First-principles data

formula  space group  system  method  remark  result
amorphous ternary oxide containing indium and zinc in a mole ratio of 1 to 2  -  O atom (bonded to 3 Zn; 3.33 Å from the defect) at an O vacancy holding one H (charge -1; as H on metal; the missing O was bonded to 3 In and 1 Zn; nearest metals In at 2.2 Å, In at 2.2 Å, Zn at 2.3 Å, In at 2.3 Å and In at 3.1 Å)  r2SCAN  not checked against measurements; a learned potential made the glass; it may ionize in a larger cell; metals trap two of the electrons, and in HSE06 such forms are almost never as stable as charge +1; without the cell's charged background, about 0.2 eV higher per unit of positive charge; with the core hole its sign may differ  O 1s binding energy shift without final-state effects, relative to the O average in the defect-free film -0.41 eV; O 1s binding energy shift in the initial-state approximation, relative to the same atom without the defect 0.17 eV
Ti3SiC2  P63/mmc  Mn migration by the interstitial mechanism  RPBE on r2SCAN geometries  -  magnetic moment of Mn at the transition state 2.67 Bohr magnetons
amorphous In-Ga-Zn-O (In:Ga:Zn = 1:4:1)  -  Ga atom (bonded to 4 O; 3.95 Å from the defect) at interstitial H (charge +1; as a hydroxyl; nearest metals Ga at 2.4 Å, Ga at 2.4 Å, Ga at 2.8 Å, Zn at 3.0 Å and Ga at 3.1 Å)  r2SCAN  not checked against measurements; a learned potential made the glass; without the cell's charged background, about 0.2 eV higher per unit of positive charge; with the core hole its sign may differ  Ga 1s binding energy shift without final-state effects, relative to the Ga average in the defect-free film -0.06 eV; Ga 1s binding energy shift in the initial-state approximation, relative to the same atom without the defect 0.10 eV
initially bare Si(100), with buckled dimers (p(2×2)), then modified (added H: 3.4 per nm²)  -  recoil ejection of H from the surface, kick along the outward normal to the H atom, which has 1 H-Si bond to the surface and is outermost, 1.18 nm² cell at 0 K, one trajectory after a recoil of 3.7 eV  r2SCAN molecular dynamics  -  atomic-sphere-projected spin magnetic moment of the hydrogen at 2.14 fs into the trajectory 0.00 Bohr magnetons; atomic-sphere-projected spin magnetic moment of the hydrogen at 4.94 fs into the trajectory 0.00 Bohr magnetons; atomic-sphere-projected spin magnetic moment of the hydrogen at 9.13 fs into the trajectory 0.32 Bohr magnetons; atomic-sphere-projected spin magnetic moment of the hydrogen at 15.1 fs into the trajectory 0.36 Bohr magnetons
galena (PbS)  Fm-3m  Ru on Pb's site  DD-RSH-CAM  spin-orbit coupling matters here, and is left out; less sure for a partly filled d or f shell; this method missed its lab check  ε(+/0) − Ev 0.35 eV; Ec − ε(+/0) 0.24 eV
an N vacancy with added 2 H near the interface of Si2N2O on Si(001)  -  0.2 Å into the Si from interface 1  HSE06  one site in one model  net magnetic moment (spin only) in charge state -1 0.00 Bohr magnetons
elemental ruthenium  P6_3/mmc, no. 194  atomic boron adsorbed on the (0001) surface, unreconstructed vicinal (01-19), ⟨terrace width⟩ = 10.5 Å, A-B alternating steps, B step close-packed with triangular microfacet, linear density one B per 8.1 Å of step, B at the step with 1, 1 and 2 Ru neighbours at the step edge, terrace and step foot respectively  r2SCAN+rVV10 on rescaled PBEsol geometries  not checked against measurements  energy relative to the most stable terrace site -0.23 eV
Co  Fm-3m  free-standing 3 nm thick (111) film, 15 atomic layers, 300 K, current along [10-1]  PBEsol  not checked against measurements  width-normalized ballistic conductance 50.5 G₀/nm; area-normalized ballistic conductance 1.31 ×10¹⁵ S/m²; conductance per unit cross section relative to bulk in the ballistic limit 0.785; fraction of bulk conductivity at the same constant scattering time 0.780; relative contribution of the majority spin channel to the total ballistic conductance 39 %
CH3OH(a) → CH3(a) + OH(a) on chlorine-precovered molybdenum (110) at 8.9 Cl nm⁻²  -  simulation cell of 1.12 nm² in the surface plane  RPBE//rev-vdW-DF2  the layer rearranges into a higher form than its reference, and a lower one may exist; the reactant is unbound in this method, so this means little  forward barrier Ea,fwd, referenced to the adsorbed reactant 2.30 eV
bare Ir(111) surface  -  ordered monolayer of the carboxylic acid C9H18O2 (R-COOH → RCOO* + ½ H2, R = octyl), Γ = 5.24 molecules nm⁻², 1/cell  BEEF-vdW on rev-vdW-DF2 geometries  not checked against measurements  work function of the surface without the monolayer 5.72 eV
amorphous In-Ga-Zn oxide (In:Ga:Zn = 10:1:1)  -  hydroxyl's H at interstitial H (charge -1; with two electrons trapped on metals)  LAK on r2SCAN geometries  such values missed their lab check, which had only other elements; a learned potential made the glass; most sites may ionize in a larger cell; some sites aren't minima in HSE06; most sites include a lasting rearrangement of the glass; most sites are probably less stable than at charge +1  ²H nuclear quadrupole coupling constant C_Q (mean absolute value, 30 sites) 0.243 MHz; magnitude of the ²H NQCC C_Q, lowest of 30 sites 0.151 MHz; upper end of the range of ²H C_Q magnitudes at 30 sites 0.292 MHz; 1σ variation over 30 sites in the unsigned ²H NMR quadrupolar coupling C_Q 0.036 MHz; ²H NQCC magnitude abs(C_Q), averaged over the 7 sites where its O is bonded to 2 In 0.224 MHz; magnitude of the ²H NQCC C_Q, 3-site average for O–H groups bound through O to 2 In and 1 Ga 0.230 MHz
hydroxylated (-111) face of monoclinic-phase HfO2 with singly coordinated OH at 2.3 nm⁻² and bridging OH at 2.3 nm⁻²  -  band of the skeletal bend at C bonded to Mo and O (mixed with the skeletal bend at Mo bonded to five C and O; the 3rd highest in wavenumber of 4 such; one mode per cell) at the reacting site after the step Mo(CO)6 → Mo(CO)5* + CO, lateral cell size 1.3 nm²  r2SCAN+rVV10  such values missed their lab check in r2SCAN+rVV10; the product may have lower forms  harmonic frequency 393 cm-1; harmonic frequency ω of the deuterated analog (D for H) 391 cm-1
a-HfO2/a-Al2O3 stack  -  Hf atom (bonded to 6 O at 2.07 to 2.37 Å; 2.5 Å from the defect's centre; 3.5 Å into the amorphous HfO2 from the interface) at an O vacancy (charge -2; spin moment 2 μB; 5.1 Å into the amorphous HfO2 from the interface) in a stack  HSE06  one small model of the interface; includes a wider rearrangement of the stack  net charge on Hf from ground-state IAO population analysis 1.12 e
bare Rh(111)  -  band of the rock of CH3 bonded to In (the 3rd highest in wavenumber of 3 such; 2 modes per cell) at the reacting site after the step InMe3 → InMe2* + Me*, 1.0 nm² cell  r2SCAN+rVV10  such values missed their lab check in r2SCAN+rVV10; the product may have lower forms  harmonic band position averaged over modes with intensities as weights 622 cm-1; harmonic frequency ω of the deuterated analog (D for H) 462 cm-1
reaction Mo(CH3NCH2)* → Mo* + CH3NCH2* on Mo/Si-terminated tetragonal MoSi2(110)  -  -  rev-vdW-DF2  the saddle has no imaginary mode on a rigid slab  d(Mo–C) at the transition state for the bond being cleaved 3.08 Å; q_Bader(ads) at the TS -1.42 e; E_ZPE(TS) − E_ZPE(IS) -0.01 eV
gaseous AsHI  -  name: hydridoiodoarsenic  binary-encounter-Bethe (BEB) theory on G0W0 levels//ωB97X-D3(BJ)  not checked against measurements  total electron impact ionisation cross-section at 70 eV 10.2 Å²; total electron impact ionisation cross-section at 100 eV 9.20 Å²; total electron impact ionisation cross-section at 200 eV 6.57 Å²; total electron impact ionisation cross-section at 500 eV 3.55 Å²; total electron impact ionisation cross-section at 1000 eV 2.08 Å²